Simulation summary

Calculations on hafnium-site copper (Cu_Hf) in Hf2Si in I4/mcm (1-in-16 replacement) with HSE06 hybrid DFT yield a substitution energy of 2.91 eV.

With BEEF-vdW, we obtain for Ga substituting for Si in Pu3Si2 in P4/mbm (1 in 12) (remark: doubtful: it includes the strain energy of another functional's geometry) a substitution energy of 0.50 eV.

With DFT-LDA, we obtain for chlorine-site iodine (I_Cl) in a sheet of ScOCl (1-in-8 replacement) (remark: doubtful: it includes the strain energy of another functional's geometry) a substitution energy of 0.99 eV.

With DFT (PBEsol), we obtain for Zn substituting for Ni (next to 4 Co and 8 Ni) in CoNi6Cu in P4/mmm (1 in 24) a substitution energy of -0.23 eV.

Calculations on V substituting for Nb in Cs5Nb2S4Cl9 in Immm (1 in 4) with DFT (PBEsol) yield a substitution energy of 1.24 eV.

Calculations on nitrogen-site carbon (C_N) (3-fold site) in W2N3 in P6_3/mmc (1-in-24 replacement) with HSE06 hybrid DFT (remark: doubtful: it includes the strain energy of another functional's geometry) yield a substitution energy of 2.25 eV.

With PET-OMAD-S+D3(BJ) (machine-learned potential), we obtain for gallium-site zinc (Zn_Ga) in In2Ga2AlSb5 in I-4m2 (1-in-6 replacement) a substitution energy of 0.47 eV.

Calculations on gallium-site magnesium (Mg_Ga) (site 1 of 4) in Ga6P2As3Sb in Pmm2 (1-in-12 replacement) with PET-MAD-S 1.6 (machine-learned potential) yield a substitution energy of 0.24 eV.